First-principles data

[PBEsol] Si(001)-(2×1) slab with the remaining surface sites passivated by hydrogen, band of the antisymmetric deformation of SiH3 bonded to Ge (2 modes per cell) at the reacting site after the step SiH4(g) → SiH3* + H* (at the two atoms of one dimer (bare Ge and bare Ge)), cell area 2.4 nm² (remark: the product may have lower forms): harmonic wavenumber (intensity-weighted mean) = 888 cm-1